Calculated properties

With PBEsol, we obtain for orthorhombic CsPbBr3 (Pnma) a first-shell Br bond distance (max.) of 3.173 Å. With PBE, we obtain for orthorhombic BC₂N (P222₁) (-0.8% biaxial strain in the (010) plane) a lowest optical-branch frequency at the BZ center (negative for an imaginary mode) of 691.4 cm⁻¹ and an average electronic part of the relative permittivity of 5.626. With PBEsol, we obtain for hexagonal Ag₃Cl₂Br (P6̄m2) a calculated electronic band gap of 0.56 eV. With rVV10, we obtain for AlB2P3 (Amm2) a crystal density of 2.050 g/cm^3, a ⟨dNN⟩ of 1.928 Å, a lattice parameter a of 7.365 Å, a b of 3.394 Å, a cell length c of 18.35 Å and an average first-shell bond length around the P site of 1.898 Å. With LDA, we obtain for trigonal HgS (P3₁21) a density of electronic states g(E) within roughly 0.2 eV on either side of the Fermi level of 0.386 states/eV per atom. Calculations on orthorhombic Ti₂CrN₃ (Immm) (+1.6% biaxial strain in the (001) plane) with PBEsol yield a mean atomic volume of 9.2 Å3/atom. With SevenNet-0 (machine-learned potential), we obtain for tetragonal TiMoCo₆ (P4/mmm) an elastic constant C44 of 79.97 GPa, an isotropic Poisson ratio (VRH) of 0.372, an isotropic aggregate VP of 5.466 km/s, a transverse elastic wave velocity in the polycrystal of 2.467 km/s and a Debye temperature ΘD from the average sound velocity of 365.6 K. With PET-OMat-S (machine-learned potential), we obtain for trigonal TiWCN (P3) (at 10 GPa) a mean atomic volume of 10.5 Å3/atom. With PBE+D3(BJ), we obtain for Fe3SeTe2 (P4mm) (+3% uniaxial strain along [100]) a density of electronic states g(E) within roughly 0.4 eV on either side of the Fermi level of 0.736 states/eV per atom, a spin polarisation in the vicinity of the Fermi level of 7.19 %, a largest local magnetic moment (spin contribution) of 2.071 μB, a strain energy Es of 3.481 meV atom⁻¹ and a tension-positive uniaxial stress of 1.899 GPa. Calculations on tetragonal MgSn₃O₄ (P4mm) with PBEsol yield a directional harmonic mean hole mass ⟨1/mh*⟩⁻¹ of 0.935 m_0. With PBE, we obtain for monoclinic Ge₂STe (Cm) (+2.4% uniaxial strain along [100]) (remark: doubtful: the result may have an error that comes from the set-up or the analysis) a first-shell Ge bond distance (max.) of 3.288 Å. Calculations on In4SeS3 (P3m1) with PBE+D3(BJ) yield an elastic constant C13 of 13.10 GPa, an elastic constant C33 of 38.27 GPa, an elastic constant C44 of 9.63 GPa and an isotropic Poisson ratio (VRH) of 0.272.